polar orthorhombic hafnium oxide in Pca21, complex formed by a hafnium vacancy defect and substitutional silicon on the hafnium site (VHf–SiHf) by DFT (r2SCAN) (remark: Si_Hf–v_Hf(-4) may not be converged; v_Hf(-4) may not be converged; v_Hf can rearrange into a lower defect) -> binding energy (positive if they attract) (Si_Hf(0) + v_Hf(-4) → Si_Hf–v_Hf(-4)) 1.33 eV
theta-alumina in C2/m, complex formed by a hydrogen interstitial and an oxygen vacancy defect (H_i–Vac_O) by DFT (r2SCAN) (remark: the atom fills the vacancy) -> binding energy (positive if they attract) (v_O(0) + H_i(+1) → v_O–H_i(+1)) 2.35 eV